Calculated properties

[PBEsol ΔSCF on HSE06 geometries] amorphous ZrO2 on amorphous Al2O3, Zr atom (bonded to 7 O at 1.99 to 2.35 Å; 2.0 Å from the defect's centre; 2.4 Å into the amorphous ZrO2 from the interface) at an O vacancy (charge +2; 4.2 Å into the amorphous ZrO2 from the interface) in a stack (remark: atoms' shifts narrowly missed their lab check; one small model of the interface; includes a wider rearrangement of the stack; atoms move off their sites): Zr 3d core-level shift relative to the same atom in the defect-free structure = 0.18 eV, Zr 3d initial-state shift referenced to the same atom without the defect = 0.18 eV, contribution of final-state screening to the zirconium 3d XPS shift compared with the same atom without the defect = 0.00 eV
[PBE0-D3(BJ)//ωB97X-D3(BJ)] the gas-phase protolysis Ni(CH2CHCH2)Cp + CH3CH2OH → Ni(CH2CHCH2)(CH3CH2O) + CpH (remark: the same calculation in ωB97M-V missed its lab check on transition metals' reaction enthalpies): 298 K reaction enthalpy = 128.7 kJ/mol
[r2SCAN+rVV10] β-Si3N4(0001) terminated with 6.0 NH2 and 6.0 NH groups per nm², reaction Al-N-H* + Si2Cl6 → Al-N-Si(SiCl3)Cl2* + HCl (next cycle's ligand exchange; following N-H* + AlMe3 → N-AlMe2* + CH4 and then N-AlMe2* + NH3 → N-AlMe(NH2)* + CH4 and then N-AlMe(NH2)* + NH3 → N-Al(NH2)2* + CH4; the grafted Al is bonded to one N and two NH2 of the surface; SiCl3 = trichlorosilyl), 1.50 nm² cell (remark: this method missed its lab check on barriers; a higher saddle may lie on the way): E(TS) − E(adsorbed reactants) = 1.38 eV, transition-state energy relative to the separated reactants = -0.33 eV, transition-state energy relative to the adsorbed products = 1.13 eV
[rev-vdW-DF2] clean nickel (111) surface, ordered monolayer of the amine C6H7N (R-NH2 → RNH2*, R = phenyl), 3.21 molecules per nm², 1 per cell (remark: this kind of calculation missed its lab check; such changes were mostly too negative): work function change upon coating = -2.00 eV
[RPBE on rescaled r2SCAN geometries] IrSi (Pnma), V_Si–Cl complex, Cl next to 6 Ir and 2 Si, including the vacancy's formation, Cl taken from Cl2 gas, removed Si referred to the pure element (remark: not checked against measurements): solution energy E_sol excluding zero-point energy = 3.96 eV, solution energy including r2SCAN zero-point energy = 3.98 eV
[r2SCAN] O at the Σ11 (113)[1-10] symmetric tilt grain boundary in fcc Au, one solute atom per 0.71 nm² (remark: not checked against measurements): FS segregation energy with the solute in its most stable site on either fracture surface, interstitial site in bulk Au as zero (negative = bound) = -1.19 eV
[optB88-vdW//rev-vdW-DF2] MoCl4 on Si-terminated Mo3Si(110) with 3.7 preadsorbed N(CH3)2 per nm², 1.35 nm² cell (remark: the same calculation in rev-vdW-DF2 missed its lab check on clean surfaces; the layer rearranges into a higher form than its reference, and a lower one may exist; the search may have missed a lower arrangement of the layer): binding energy to the surface (negative if bound) = -2.77 eV
[r2SCAN] strontium and tungsten co-doped Hf0.5Zr0.5O2, antipolar orthorhombic phase (Pbca), at 6.25% and 6.25% of cation sites, respectively, stress-free, one quasi-random Hf14Zr14Sr2W2O64 cell (remark: not checked against measurements): energy above the polar orthorhombic phase (Pca2_1) = -10.2 meV per formula unit
[one-shot HSE06 on r2SCAN+rVV10 orbitals and geometries] free-standing rutile (P42/mnm) TiO2(110) slab with 4 cation layers, 2×1 cell, with 1 × (3 O replaced by 2 N) on each face per 38 Å² cell (remark: this method missed its lab check; the k-mesh can miss a band edge): ionisation energy from the bulk band edge (mean of both faces) = 7.23 eV
[ωB97M-V//ωB97X-D3(BJ)] gas-phase dissociation Cu(acac)(PMe3)⁺ → Cu(PMe3) + acac⁺ (rearranged), acac: acetylacetonato (remark: not checked against measurements; the double hybrid and the other functionals disagree): reaction energy for dissociation at 0 K = 6.02 eV
[HSE06-D3(BJ)//r2SCAN+rVV10] α-cristobalite SiO2(101) with a single-silanol surface concentration of 4.9 × 10¹⁴ cm⁻², reaction O-Ti(C5H5)(NMe2)2* + NH3 → O-Ti(C5H5)(NH2)(NMe2)* + HNMe2 (co-reactant's ligand exchange; following O-H* + TiCp(NMe2)3 → O-Ti(C5H5)(NMe2)2* + HNMe2; the grafted Ti is bonded to one O of the surface), 1.63 nm² cell (remark: not checked against measurements): reactant adsorption energy (negative if bound) = -0.75 eV, E(separated products) − E(separated reactants) = 0.17 eV, ΔE_rxn (separated reactants → separated products, best site found) = -0.11 eV, net energy change for adsorption plus surface reaction, starting from separated reactants and excluding product desorption = -0.03 eV, desorption energy of the gas-phase product = 0.20 eV
[r2SCAN] monoclinic ZrO2, Si_Zr-Nb_Zr pair, in its lowest form at each charge (remark: its two charges lie on unlike sites or axes; not checked against measurements): transition level ε(+/0) measured from the VBM = 3.47 eV, pressure coefficient of ε(+1/0) − EV = 34 meV/GPa, d[EC − ε(+1/0)]/dP = -33 meV/GPa
[PBEsol on rescaled r2SCAN geometries] Nb3Al (Pm-3n), isolated [111] wire in vacuum, 0.45 nm in diameter,, 8 atoms per repeat, as Al2Nb6 (remark: this method missed its lab check on elements' work functions; partly reconstructed from the ideal cut): WF = 3.63 eV
[r2SCAN on r2SCAN+rVV10 geometries] bare NiSi(010), in the setting Pnma, whose b is the shortest axis, intact adsorbed SiMe3(OH), coverage 0.89 per nm² (remark: the thin slab distorts; the surface is metastable, as it has a lower form): post-adsorption work function φ = 3.65 eV
[r2SCAN+rVV10 on rev-vdW-DF2 geometries] clean hexagonal La2O3(0001) slab, ordered monolayer of the carboxylic acid C5H10O2 (R-COOH → RCOO* + H*, R = butyl, H* on a surface anion), 4.99 molecules per nm², 2 per cell (remark: this kind of calculation missed its lab check; such changes were mostly too negative; includes a rearrangement of the surface): work function change upon coating (vacuum level shift, no band bending) = -0.30 eV
[PBEsol ΔSCF on r2SCAN+rVV10 geometries] F/a-HfO2 at 6.7 F atoms nm⁻², C atom (bonded to 2 H, C and Al; C-C 1.54 Å, C-Al 1.96 Å) of intact adsorbed AlEt3, coverage 0.84 per nm² (remark: its lab check passed, but had no case like this; one small patch, and a learned potential made the glass; the surface is metastable, as it has a lower form): C 1s binding energy (referenced to the vacuum level of the adsorbate-free surface, calibrated to one measured line) = 288.60 eV
[r2SCAN] Cu (Fm-3m), ordered alloy with Mo substituting for 1 of 16 Cu atoms, neutral Cu15Mo cell of symmetry Im-3m (remark: good to about 1 Å³): (V_alloy − V_host) per Mo atom = 5.7 Å³
[HSE06 on r2SCAN geometries] wurtzite CdSe (P6₃mc) in which 2.78% of the Se sites hold Cl, a dopant density of 4.9×10²⁰ cm⁻³, periodic array of neutral dopants, at the undoped r2SCAN+rVV10 lattice, no spin-orbit coupling (remark: this method missed its lab check): EF − EV = 2.583 eV, increase in the optical absorption threshold energy = 1.182 eV, electron effective mass from the plasma frequency = 0.317 m₀, plasma energy Ep without background dielectric screening = 1.46 eV
[RPBE ΔSCF on r2SCAN+rVV10 geometries] bare Ir(111) surface, Cl atom (bonded to 3 Ir of the surface) of the adsorbed product of the step TiCl4 → TiCl3* + Cl*, coverage 0.98 per nm² (remark: not checked against measurements; the product may have lower forms): BE(Cl 2p3/2) + Φ(adsorbate-free surface) − BE(Cl 2p3/2, Cl bonded to Ti in TiCl4 gas) = -1.74 eV
[HSE06 on r2SCAN geometries] a-InGaZnO (In:Ga:Zn = 1:3:2), Ga atom (neighbours O at 1.83, 1.85, 1.86 and 1.87 Å; nearest metal Ga at 2.81 Å; 2.18 Å from the defect) at an O vacancy (charge +2; the missing O was bonded to 2 Ga and 1 Zn; nearest metals Ga at 2.0 Å, Zn at 2.2 Å, Ga at 2.2 Å, Ga at 2.9 Å and Ga at 2.9 Å) (remark: such values missed their lab check; a learned potential made the glass): C_Q(⁷¹Ga) = 20.1 MHz, EFG asymmetry parameter η = 0.27
[r2SCAN on r2SCAN+rVV10 geometries] O-precovered Ru(0001) (0.25 ML, hcp sites, 2×2), C atom (bonded to 3 H and O) of intact adsorbed Hf(MeCp)2Me(OMe), coverage 0.57 per nm² (remark: at best metastable, as a reacted form is lower): ground-state q_Bader(C) = 0.50 e, Bader charge of C with the core hole (hole charge included) = -0.61 e, number of electrons gained by the adsorbate on core-hole formation from Bader analysis, which overestimates the charge transfer = 0.42
[r2SCAN+rVV10] (Sc, V) co-doped monoclinic HfO2 (P21/c) with 3.12% Sc and 3.12% V on the cation sites, stress-free, one quasi-random Hf30ScVO64 cell (remark: not checked against measurements): one third of the trace of the optical dielectric tensor = 4.74
[HSE06 on r2SCAN geometries] InGaZnO4 (amorphous, low density, 5.24 g/cm³), O atom (bonded to 4 In; 3.48 Å from the defect) at an O vacancy with one H 2.6 Å away (charge -1; as H on metal; the missing O was bonded to 2 In and 2 Zn; the metals nearest to the vacant site are In at 1.6 Å, In at 2.0 Å, Zn at 2.2 Å, Zn at 2.3 Å and Ga at 3.4 Å) (remark: such values missed their lab check; a learned potential made the glass; metals trap two of the electrons, and in HSE06 such forms are almost never as stable as charge +1): electric quadrupole coupling constant C_Q of the O-17 nucleus = -2.67 MHz
[BEEF-vdW on rescaled rev-vdW-DF2 geometries] substitutional Rh at the Ru site 4.2 Å below the Ru/Si-terminated (110) surface of CsCl-type RuSi (remark: the same calculation in rev-vdW-DF2 missed its lab check on pure metals): energy to replace one ruthenium atom with rhodium using the elemental solids as reservoirs = -0.03 eV
[rev-vdW-DF2//r2SCAN+rVV10] clean GaAs(001)-c(4×4)β surface, reaction Te(C2H5)2(g) → TeC2H5* + C2H5* (dissociative adsorption) at the two atoms of one dimer (bare As and bare As), the dimer is the middle one of its block, 1.28 nm² cell (remark: r2SCAN+rVV10 missed its lab check on barriers): surface reaction barrier from the adsorbed reactant, E_act = 1.88 eV, transition-state energy relative to the separated reactants = 1.24 eV, ΔE‡_rev = 1.41 eV, overall kinetic barrier (largest cumulative energy climb between any state and a later one) = 1.88 eV
[r2SCAN+rVV10] hydroxylated bixbyite In2O3(111), with 3.4 bridging OH per nm², band of the skeletal bend at Mo bonded to Cl and three O (mixed with the skeletal bend at In bonded to six O; In-O stretch of O bonded to In and Mo; 2 modes per cell) at the reacting site after the step O-H* + MoO2Cl2 → O-MoO2Cl* + HCl, 1.8 nm² cell (remark: the product may have lower forms): contribution of the assigned motion to the band = 48 %
[RPBE//rev-vdW-DF2] reaction Rh(CH2CHCHCH2)(Cp)* → Rh(cyclo[CCHCHCHCH])(CH2CHCHCH2)* + H* on Rh(211) precovered with 7.9 NH per nm², 1.78 nm² cell (remark: it binds differently on the clean surface): transition-state energy relative to that on the clean surface, both referenced to the gas phase = 3.47 eV
[r2SCAN] amorphous In-Ga oxide (In:Ga = 1:2), Ga atom (neighbours O at 1.79, 1.85, 1.86 and 1.99 Å; nearest metal Ga at 2.84 Å; 2.8 Å from the defect) at an O vacancy (charge +2; the missing O was bonded to 3 Ga; nearest metals Ga at 1.8 Å, Ga at 2.1 Å, Ga at 2.8 Å, In at 3.1 Å and Ga at 3.5 Å) (remark: such values missed their lab check; a learned potential made the glass): C_Q(⁷¹Ga) = 29.6 MHz, EFG asymmetry parameter η = 0.37
[PBEsol] Gd-doped polar orthorhombic HfO2 (Pca2₁) with Gd on 12.5% of cation sites and charge-compensating vacancies on 3.12% of O sites, (111) film at -2% biaxial strain, one quasi-random Hf28Gd4O62 cell, uniform polarization reversal with oxygen crossing the cation planes, through Pbcm (remark: not checked against measurements): ΔEsw (switching barrier) = 176.8 meV per formula unit, end-point energy difference of the switching path (final minus initial) at fixed dopant arrangement = 26.2 meV per formula unit, half of the polarisation reversal 2P_s along the c-axis = 72.2 μC/cm2
[r2SCAN+rVV10 with HSE06 band edges] ordered GeSe0.25S0.75 (P-1), Mo_i center, an ordered alloy, in the growth that favours it most, with chemical potentials relative to the elements of -1.78 eV for Mo (remark: a lower state may be missing; not checked against measurements): formation energy E_f of the defect with charge -3 for a Fermi level at the top of the valence band = 8.13 eV, formation energy E_f of the defect with charge -4 for a Fermi level at the top of the valence band = 9.29 eV, midgap formation energy = 4.16 eV
[r2SCAN+rVV10] polar orthorhombic (Pca21) Hf0.75Zr0.25O2 with Sr on 3.12% of the cation sites and compensating vacancies on 1.56% of the O sites, stress-free, one quasi-random Hf23Zr8SrO63 cell, uniform polarization reversal with the polar and spacer layers swapping roles (remark: not checked against measurements; another path to the same state is lower): ΔEsw (switching barrier) = 98.7 meV per formula unit
[HSE06-D3(BJ) on r2SCAN+rVV10 geometries] one H atom on free-standing pristine monolayer 1H-MoS2 (remark: r2SCAN+rVV10 missed the one such barrier measured; partly strain, at r2SCAN+rVV10's lattice constant): saddle-point energy for passage through the sheet relative to the isolated atom = 0.19 eV, relative energy at the transition state for passing through the sheet (reference ½ H2) = 2.45 eV